Cs2MgH4 (I4/mmm) / DD-r2SCANH with spin-orbit coupling / computed bandgap energy 5.3 eV
Mg3SbI3 (Pm-3m) / DFT-HSE06 / computed bandgap energy 0.6 eV
Bi2S2BrCl (P3m1) / DFT-HSE06 / computed bandgap energy 2.2 eV
ZrTiS4 (P2/m) / DFT-HSE06 / computed bandgap energy 1.1 eV
AcGaO3 (Cmcm) / DFT-HSE06 / computed bandgap energy 3.9 eV
TlIn3I4 (Pm) / DD-RSH-CAM with spin-orbit coupling / computed bandgap energy 1.7 eV
Na4Ti3OsO12 (P21/c) / DFT-r2SCAN / computed bandgap energy 0.7 eV
InBO2 (R-3c) / DD-r2SCANH with spin-orbit coupling / computed bandgap energy 2.8 eV
Ge2TeO6 (P-31m) / DFT-r2SCAN / computed bandgap energy 2.4 eV
BaPbBr3Cl (P21/m) / DFT-HSE06 / computed bandgap energy 4.2 eV
GeF2·H2O (P21) / DFT-HSE06 / computed bandgap energy 5.6 eV
Li2CdTiO4 (I-42m) / DD-r2SCANH with spin-orbit coupling / computed bandgap energy 5.8 eV
Ba3Zr2Se3S4 (I4/mmm) / DFT-HSE06 / computed bandgap energy 1.1 eV
K2Sb2B2O7 (P-3m1) / DFT-HSE06 / computed bandgap energy 3.9 eV
Cu4TiS4 (I-42m) / DD-r2SCANH with spin-orbit coupling / computed bandgap energy 2.3 eV
Ba2AuN (P-3m1) / G0W0 with spin-orbit coupling / computed bandgap energy 1.0 eV
RbAuBr4 (rubidium tetrabromoaurate) (P21/c) / G0W0 with spin-orbit coupling / computed bandgap energy 3.2 eV
rhombohedral LaGaO3 (R-3c) / an optimally tuned hybrid with spin-orbit coupling / computed bandgap energy 6.0 eV; vs experimental value: LaGaO3 (orthorhombic perovskite, Pnma): band gap = 4.4 eV
Ag3SCl (R3) / DFT-HSE06 / computed bandgap energy 1.7 eV
Hg3(BO3)Cl (R3m) / DFT-HSE06 / computed bandgap energy 3.0 eV
TlNbWO6 (R3m) / DFT-r2SCAN / computed bandgap energy 1.4 eV
KBrO3 (potassium bromate) (R3m) / r2SCAN+rVV10 / computed bandgap energy 4.0 eV
Sr2PdO3 (Immm) / DFT-r2SCAN / computed bandgap energy 0.6 eV
KMn2SbSe (C2/m) / DFT-HSE06 / computed bandgap energy 1.3 eV